1. Ga$_{4}$N$_{3}$F$_{3}$ (No. 5): PBEsol direction-averaged hole mass m$_{h}$ (harmonic mean) 1.202 m_0
2. Cd2SSe (R3m), +5.4% shear strain between [11-20] and [0001]: vdW-DF2 (remark: doubtful: the gap is so narrow that the bands may be inverted) direction-averaged hole mass m$_{h}$ (harmonic mean) 0.129 m_0
3. cubic CsGeCl$_{3}$: AM05 direction-averaged hole mass m$_{h}$ (harmonic mean) 0.080 m_0, G$_{Hill}$ 15.55 GPa, aggregate Young's modulus Y (VRH) 39.27 GPa, elastic stiffness c11 58.06 GPa, elastic stiffness c12 12.34 GPa
4. Hf$_{3}$La$_{2}$Na$_{2}$O$_{10}$ (No. 139), P = 2 GPa: PBEsol direction-averaged hole mass m$_{h}$ (harmonic mean) 1.230 m_0
5. AlIn$_{2}$ScO$_{6}$ (No. 187): PBEsol (remark: doubtful) direction-averaged hole mass m$_{h}$ (harmonic mean) 2.400 m_0
6. PbNb2O6 (R3), -1% biaxial strain in the (0001) plane: r²SCAN (remark: doubtful) direction-averaged hole mass m$_{h}$ (harmonic mean) 2.018 m_0, elastic strain energy 2.374 meV/atom, ⟨σ$_{∥}$⟩ (tension positive) -2.335 GPa
7. RbOH (Cmcm), -2% biaxial strain in the (001) plane: PBE (remark: doubtful) direction-averaged hole mass m$_{h}$ (harmonic mean) 2.012 m_0
8. MgZnSiGeO6 (R3), +0.5% uniaxial strain along [0001]: PBE (remark: doubtful) direction-averaged hole mass m$_{h}$ (harmonic mean) 2.961 m_0
9. Pb5Se4Te (C2/m), at 0.5 GPa: PBEsol (remark: doubtful: the gap is so narrow that the bands may be inverted) direction-averaged hole mass m$_{h}$ (harmonic mean) 0.094 m_0
10. TiSnBa$_{2}$O$_{6}$ (No. 123), -0.5% (110) biaxial strain: PBE (remark: doubtful) direction-averaged hole mass m$_{h}$ (harmonic mean) 1.082 m_0
11. Hf2ZrSSe5 (P3m1): PBE+D3(BJ) (remark: doubtful: the gap is so narrow that the bands may be inverted) direction-averaged hole mass m$_{h}$ (harmonic mean) 0.248 m_0
12. Pb$_{2}$KBr$_{5}$ (No. 140): PBE direction-averaged hole mass m$_{h}$ (harmonic mean) 1.491 m_0
13. HfSnSiO$_{6}$ (No. 3), uniaxial strain ∥ [010]: -1.5%: PBEsol (remark: doubtful) direction-averaged hole mass m$_{h}$ (harmonic mean) 4.445 m_0
14. PdAgNaH$_{4}$ (No. 129): PBE direction-averaged hole mass m$_{h}$ (harmonic mean) 0.795 m_0, maximum zone-centre vibrational frequency of the computational cell 1784 cm^-1, relative energy E$_{rel}$ (reference: I$\bar{4}$m2 ordering) -4.006 meV/atom
15. BaNaF$_{3}$ (No. 221): PBEsol direction-averaged hole mass m$_{h}$ (harmonic mean) 1.993 m_0, G$_{Hill}$ 32.39 GPa, aggregate Young's modulus Y (VRH) 82.85 GPa, elastic stiffness c11 147.1 GPa, elastic stiffness c12 20.10 GPa
16. AlB3As4 (P-43m), -3% biaxial strain in the (001) plane: PBEsol direction-averaged hole mass m$_{h}$ (harmonic mean) 0.234 m_0, elastic strain energy 21.76 meV/atom, ⟨σ$_{∥}$⟩ (tension positive) -7.419 GPa
17. SnGeTi2O8 (P3), pressure: 1.5 GPa: LDA direction-averaged hole mass m$_{h}$ (harmonic mean) 2.829 m_0
18. alpha-cristobalite-like CO$_{2}$, -3.6% (001) biaxial strain: r²SCAN direction-averaged hole mass m$_{h}$ (harmonic mean) 1.410 m_0, elastic strain energy 25.18 meV/atom, ⟨σ$_{∥}$⟩ (tension positive) -14.48 GPa
19. Zr$_{2}$SrBaO$_{6}$ (No. 38): PBEsol (remark: doubtful) direction-averaged hole mass m$_{h}$ (harmonic mean) 1.252 m_0
20. SnHf$_{2}$Sr$_{3}$O$_{9}$ (No. 164): WC direction-averaged hole mass m$_{h}$ (harmonic mean) 1.176 m_0
21. Sn$_{3}$N$_{4}$ (No. 159): r²SCAN (remark: doubtful) direction-averaged hole mass m$_{h}$ (harmonic mean) 1.491 m_0
22. W$_{2}$GaCuO$_{8}$ (No. 15), +2% (100) biaxial strain: PBEsol direction-averaged hole mass m$_{h}$ (harmonic mean) 2.119 m_0, elastic strain energy 6.774 meV/atom, ⟨σ$_{∥}$⟩ (tension positive) 5.311 GPa
23. ZnMg$_{6}$O$_{7}$ (No. 166), -2.25% (10$\bar{1}$0) biaxial strain: PBEsol direction-averaged hole mass m$_{h}$ (harmonic mean) 1.671 m_0, elastic strain energy 11.99 meV/atom, ⟨σ$_{∥}$⟩ (tension positive) -9.184 GPa
24. Zn$_{5}$HgTe$_{6}$ (No. 8), -3% (100) biaxial strain: PBEsol direction-averaged hole mass m$_{h}$ (harmonic mean) 0.162 m_0, elastic strain energy 17.20 meV/atom, ⟨σ$_{∥}$⟩ (tension positive) -3.205 GPa
25. Li2TiWO6 (R3): mBJ direction-averaged hole mass m$_{h}$ (harmonic mean) 2.371 m_0
26. hexagonal Gd$_{2}$O$_{3}$: r²SCAN direction-averaged hole mass m$_{h}$ (harmonic mean) 1.014 m_0, largest single-site spin moment (m$_{max}$) 6.752 Bohr magnetons
27. SnGe3S2Se2 (Pm): LDA direction-averaged hole mass m$_{h}$ (harmonic mean) 0.552 m_0
28. HgPbS$_{2}$ (No. 160): PBE direction-averaged hole mass m$_{h}$ (harmonic mean) 0.860 m_0
29. ZnBe$_{5}$O$_{6}$ (No. 8): PBE (remark: doubtful) direction-averaged hole mass m$_{h}$ (harmonic mean) 1.681 m_0
30. HgI$_{2}$, 2D sheet: r²SCAN (remark: doubtful) direction-averaged hole mass m$_{h}$ (harmonic mean) 0.857 m_0
31. matlockite-type SrFCl (P4/nmm): revPBE direction-averaged hole mass m$_{h}$ (harmonic mean) 1.548 m_0
32. Zr$_{2}$HfSiO$_{8}$ (No. 47), P = 7.5 GPa: r²SCAN direction-averaged hole mass m$_{h}$ (harmonic mean) 2.476 m_0